At the r2SCAN+rVV10 level, Sc(0001) on a Ni2Si(210) (Co2Si structure) substrate shows a separation between the metal and substrate slabs of 1.89 angstrom.
At the r2SCAN+rVV10 level, Y(0001) on a HfGeO4(112) (scheelite structure) substrate shows a separation between the metal and substrate slabs of 0.88 angstrom.
At the r2SCAN+rVV10 level, Sr(111) on a HfO2(111) (baddeleyite structure) substrate shows a separation between the metal and substrate slabs of 1.78 angstrom.
At the r2SCAN+rVV10 level, Pd(111) on a V2C(110) (ζ-Fe2N structure) substrate shows a separation between the metal and substrate slabs of 1.68 angstrom.
At the r2SCAN+rVV10 level, NiAl(110) on a RuO2(110) (rutile structure) substrate shows a separation between the metal and substrate slabs of 1.10 angstrom.
According to r2SCAN+rVV10, Pd(111) on a SrO-terminated SrTiO3(001) (cubic perovskite structure) substrate has a separation between the metal and substrate slabs of 2.49 angstrom.
At the r2SCAN+rVV10 level, Cr(110) on Pb-ended PbTiO3(100) (tetragonal perovskite structure) (remark: the interface didn't stay intact) shows a separation between the metal and substrate slabs of 1.24 angstrom.
According to r2SCAN+rVV10, CuAu(101) on a CaF2(110) (fluorite structure) substrate has a separation between the metal and substrate slabs of 2.27 angstrom.
According to r2SCAN+rVV10, Ni(111) on a B-terminated HfB2(0001) (aluminium diboride structure) substrate has a separation between the metal and substrate slabs of 1.72 angstrom.
According to r2SCAN+rVV10, Pd(111) on a TiO2-terminated BaTiO3(001) (cubic perovskite structure) substrate has a separation between the metal and substrate slabs of 2.21 angstrom.
At the r2SCAN+rVV10 level, Mo(110) on a ZnGa2O4(001) (spinel structure) substrate shows a separation between the metal and substrate slabs of 1.88 angstrom.
According to r2SCAN+rVV10, Pb(111) on LiNbO3(11−20) (lithium niobate structure) has a separation between the metal and substrate slabs of 2.61 angstrom.